First-principles data

1. ordered Cs0.5Rb0.5Br in P4/mmm, #123: DFT (PBEsol) V/N 36.3 Å3/atom
2. ordered Ta0.5Nb0.5N in Amm2, #38, uniaxial [100] strain of +1%: DFT (PBE) V/N 10.8 Å3/atom